Computed values

DFT (r2SCAN) gives La2PdGa7 (P4mm) a ρλ product along the least favorable axis of 57.8 ×10⁻¹⁶ Ω m².
DFT (r2SCAN) gives Sr$_2$Pd$_4$Zn$_3$Ge (P$\bar{4}$m2) a V/N of 19.7 Å3/atom.